DFT results

## transition state for the gas-phase addition reaction VOCl$_{3}$ + BH$_{3}$ → VH(BH$_{2}$O)Cl$_{3}$, step 2 of the 2-step singlet mechanism
ωB97X-D3(BJ) results
B-H bond length (bond that breaks during the reaction): 2.22 Å
Mayer bond order of the B–H bond broken in the reaction: 0.06
separation of the vanadium and hydrogen atoms between which the reaction forms a bond: 1.56 Å
V-H Mayer bond order (bond formed by the reaction): 0.85
separation of the boron and oxygen atoms between which the reaction forms a bond: 1.38 Å
B-O Mayer bond order (bond formed by the reaction): 1.06

## gaseous BH(OEt), name: ethoxohydridoboron
ωB97X-D3(BJ) results
B–H interatomic distance (central atom to ligand): 1.203 Å
B–O distance: 1.327 Å
angle between the B–H and B–O bonds: 122 deg